Simulation summary

compound; symmetry; method; formation energy [eV/atom]; observed
HfIr2Zn; P4/mmm, no. 123; r2SCAN meta-GGA; -0.8; -
C14H26CdN2O14S2; P-1, no. 2; r²SCAN+rVV10; -0.6; -
C12H13NO3S; P2_1, no. 4; r²SCAN+rVV10; -0.2; -
VMnPtGa; F-43m, no. 216; r2SCAN meta-GGA; -0.6; -
Zr4SnSbN2; P-6m2, no. 187; r2SCAN meta-GGA; -1.2; -
LaEuPd2; Amm2, no. 38; r2SCAN meta-GGA; -0.8; -
ScNi4In8; I4/mmm, no. 139; r2SCAN meta-GGA; -0.2; -
YBi3Se6; P2_1/m, no. 11; r²SCAN+rVV10; -0.9; -
Sr2AgZn6Al; C2/m, no. 12; r2SCAN meta-GGA; -0.2; -
ScPdAl; P-62m, no. 189; r2SCAN meta-GGA; -0.9; -
Ba3ZrS5; I4/mcm, no. 140; r²SCAN+rVV10; -2.2; -
γ-eucryptite (LiAlSiO4); Pc; r2SCAN meta-GGA; -3.0; LiAlSiO4 (phase not stated): formation enthalpy -2124.2 kJ/mol (298 K)